DFT results

| Compound | Symmetry | System | Theory | Remark | Result |
|---|---|---|---|---|---|
| BaCd11 | I41/amd | relaxed using the r2SCAN functional | r2SCAN | - | ρ₀λ product along a (constant mean free path approximation) 28.1 ×10⁻¹⁶ Ω m²; resistivity–mean free path product for transport along c, constant-λ approximation 34.6 ×10⁻¹⁶ Ω m²; resistivity-mean free path product ρλ in the constant-λ approximation (from the orientationally averaged conductivity) 30.0 ×10⁻¹⁶ Ω m² |
| HfCl4 adsorbed at the fluorinated (-111) face of monoclinic HfO2, 18.3 F per square nanometre | - | non-dissociative adsorption, θ = 0.76 nm⁻² | rev-vdW-DF2//r2SCAN+rVV10 | not checked against measurements; partly dissociated, with a bond stretched by over 18%; the surface is metastable, as it has a lower form; a bond of the surface opens | binding energy to the surface (negative if bound) -0.61 eV |
| HCOOH adsorbed on α-cristobalite SiO2(101) with 4.9 single silanols per nm² | - | coverage 0.61 per nm², intact | r2SCAN+rVV10 | - | net QTAIM charge of the adsorbate 0.00 e; E_vac(after adsorption) − E_vac(before adsorption) -0.17 eV |
| a single Nb adatom on Mo(110) | - | - | RPBE | the same calculation in r2SCAN+rVV10 missed its lab check on metal adatoms | E_ads (vs. isolated atom, negative = bound) -5.667 eV |
| Si(100)-p(2×2) (bare surface, buckled dimers) | - | reaction PCl3 → PCl2* + Cl*, lateral cell area 1.18 nm², under 10 Pa of gas | transition-state theory on optB88-vdW//r2SCAN+rVV10 | r2SCAN+rVV10 missed its lab check on sticking probabilities; an upper limit; no saddle was found | log10 of the reaction probability at 250 °C 0.0 |
| gaseous SnBrI2 | - | name: bromodiiodotin | r2SCAN-D4//ωB97X-D3(BJ) | not checked against measurements; probably a little low, as the bonds to iodine come out too short | vertical electron affinity 3.06 eV; vertical photodetachment energy of the anion 3.95 eV |
| clean (100) surface of TiN | - | C atom (bonded to 2 H, O and C) of intact adsorbed EtOH, 0.86 nm⁻² coverage | RPBE ΔSCF on r2SCAN+rVV10 geometries | its lab check passed, but had no case like this; the hole is probably overscreened in this small cell | Fermi-referenced C 1s XPS binding energy calibrated to a single measured peak 287.77 eV |
| B4C | Cm | interstitial N | HSE06 | - | nearest-neighbour distance d_NN of N (neighbour: B), charge 0 1.39 angstrom; nearest-neighbour distance d_NN of N (neighbour: B), charge -1 1.38 angstrom |
| H_ad on the Al-terminated RuAl(100) slab already carrying 13.0 F adatoms per nm² | - | cell cross-section 1.07 nm^2 | optB88-vdW//rev-vdW-DF2 | the same calculation in rev-vdW-DF2 missed its lab check on clean surfaces; the surface itself rearranges | formation energy relative to H2(g) -0.33 eV; ΔE_ads relative to the clean surface (positive = weaker adsorption) -0.08 eV |
| GaAs | - | F substitutional on As, charge +2, atom: Ga with 1 F at 2.06 Å and 3 As at 2.42 to 2.49 Å, 2.1 Å from the defect | r2SCAN ΔSCF | such values missed their lab check, which had only other elements; one k-point can split like atoms by about 0.3 eV | Ga 2p binding energy shift with respect to the pristine bulk 0.99 eV; initial-state Ga 2p binding-energy shift with respect to the pristine crystal 0.77 eV; core-hole screening component of the gallium 2p XPS chemical shift vs. the defect-free crystal 0.22 eV |
| P_Si in the topmost plane of tetragonal WSi2(112) (Si termination) | - | - | rev-vdW-DF2 | - | signed vertical distance of P above the clean slab's top atoms 0.14 angstrom; P displacement from the ideal lattice site 0.43 angstrom; shortest P–Si distance 2.36 angstrom; shortest P–W distance 2.61 angstrom; P Bader charge -0.58 e; maximal displacement magnitude among host atoms 0.27 angstrom |
| wurtzite CoO(0001) with 5.7 bridging OH per nm² (a model of cobalt's native oxide) | - | reaction O-H* + Hf(NMe2)4 → O-Hf(NMe2)3* + HNMe2 (Hf(NMe2)4 = tetrakis(dimethylamido)hafnium) at a full inhibitor layer of aniline (bound by aniline + OH* → C6H6N* + H2O; 3.6 per nm²), less one molecule per cell,, 1.40 nm² cell, gas at 10 Pa | transition-state theory on optB88-vdW//r2SCAN+rVV10 | not checked against measurements; the reference layer relaxed to a lower form; this method nearly closes the oxide's gap; with estimated vibrations | log10 of the rate constant from the adsorbed state in s⁻¹ at 250 °C 1.4 |
| formation of HBr* and Zn* from ZnBr* and H* on W(110) | - | - | harmonic transition-state theory on optB88-vdW//rev-vdW-DF2 | the same calculation in rev-vdW-DF2 missed its lab check on barriers; a lower path, on which other bonds change too, may exist; no saddle, and the path may rise further | log10 of the forward rate constant in s⁻¹ at 200 °C, per site at unit coverages -7.6; log10 of the forward rate constant in s⁻¹ at 300 °C, per site at unit coverages -3.8; log10 of the forward rate constant in s⁻¹ at 400 °C, per site at unit coverages -1.0; log10 of the reverse rate constant in s⁻¹ at 300 °C, per site at unit coverages 12.6 |
| AlN | P63mc | brittle cleavage along a (10-10) sheet of P solutes occupying N lattice sites, WZ phase, P coverage of the plane 1.62 nm⁻² = 1 per 4 primitive surface cells, cell charge q = 0, interlayer distance at the cut 1.79 Å, both surfaces Al–N terminated | PBEsol on rescaled r2SCAN geometries | not checked against measurements | rigid ΔW_sep per P atom (doped minus pure crystal) -1.68 eV; σ_max of the rigid traction–separation curve (estimated at the r²SCAN peak position) 39.8 GPa; relative change in maximum cleavage stress with respect to the pristine crystal, estimated at the separation where the r²SCAN traction peaks -5.5 % |
| pseudomorphic Ag film on the bare cubic TaN(100) surface | - | overlayer coverage Θ = 1 monolayer | r2SCAN+rVV10 | depends on the slab's thickness, as the crystal is unstable; a soft, vacancy-free slab, unlike the real crystal; the slab's layers can slide, which moves energies by 0.2 eV | work function 4.21 eV; minimum first-layer–substrate N distance 2.91 angstrom; QTAIM (Bader) charge per atom of the first layer -0.13 e; abs(m_s) per atom in the topmost layer, Hirshfeld partitioning 0.00 μB; surface-layer d-band centre with respect to the Fermi level -3.98 eV |
| Pt(111), with a quarter layer of O in fcc hollows (2×2) | - | reaction Ru(dmbd)(CO)3 → Ru(dmbd)(CO)2* + CO* (dissociative adsorption; dmbd = 2,3-dimethylbutadiene), 1.07 nm² cell | r2SCAN+rVV10 | - | q_Bader of the reacting Pt atom at the TS 0.10 e; q_Bader of the reacting Ru atom at the TS 0.77 e; q_Bader of the reacting C atom at the TS 1.03 e |